crystal, theory, remark, result
"NaBr(100)/BaBiO3(010) heterojunction, fit 3", r2SCAN+rVV10 with HSE06 band edges, -, VBM of NaBr relative to BaBiO3 -1.63 eV; CBM of NaBr relative to BaBiO3 3.12 eV
ZnGeAs2(101)/InGaO3(11-20) heterojunction, r2SCAN+rVV10 with HSE06 band edges, -, VBM of ZnGeAs2 relative to InGaO3 2.72 eV; CBM of ZnGeAs2 relative to InGaO3 0.440 eV
NaI(100)/RuSi(100) heterojunction, r2SCAN+rVV10 with HSE06 band edges, -, VBM of NaI relative to RuSi -1.94 eV; CBM of NaI relative to RuSi 1.83 eV
NaCl(100)/ZnSnAs2(100) heterojunction, r2SCAN+rVV10 with HSE06 band edges, -, VBM of NaCl relative to ZnSnAs2 -2.52 eV; CBM of NaCl relative to ZnSnAs2 3.52 eV
MnO(100)/TiO2(110) [P42/mnm] heterojunction, r2SCAN+rVV10 with HSE06 band edges, -, VBM of MnO relative to TiO2 1.43 eV; CBM of MnO relative to TiO2 1.06 eV
monoclinic BiVO4(11-1)/NdNbO4(110) heterojunction, r2SCAN+rVV10 with HSE06 band edges, 4f levels left out, VBM of BiVO4 relative to NdNbO4 0.601 eV; CBM of BiVO4 relative to NdNbO4 -1.44 eV
AgCl(110)/SrAu2O4(110) heterojunction, r2SCAN+rVV10 with HSE06 band edges, -, VBM of AgCl relative to SrAu2O4 0.526 eV; CBM of AgCl relative to SrAu2O4 -0.244 eV
I41/amd CaCrO4(110) on Cmcm InVO4(011), r2SCAN+rVV10 with HSE06 band edges, -, VBM of CaCrO4 relative to InVO4 0.0388 eV; CBM of CaCrO4 relative to InVO4 -1.05 eV
NaF(100)/NdOCl(001) heterojunction, r2SCAN+rVV10 with HSE06 band edges, 4f levels left out, VBM of NaF relative to NdOCl -0.349 eV; CBM of NaF relative to NdOCl 2.55 eV
CaTe(100)/BaTe(100) heterojunction, r2SCAN+rVV10 with HSE06 band edges, -, VBM of CaTe relative to BaTe 0.161 eV; CBM of CaTe relative to BaTe 0.141 eV
NaF(100)/RbCl(100) heterojunction, r2SCAN+rVV10 with HSE06 band edges, -, VBM of NaF relative to RbCl -1.09 eV; CBM of NaF relative to RbCl 1.45 eV
"R-3c GaF3(0001) on R-3c Ga2O3(0001), fit 2", r2SCAN+rVV10 with HSE06 band edges, -, VBM of GaF3 relative to Ga2O3 -3.24 eV; CBM of GaF3 relative to Ga2O3 -0.108 eV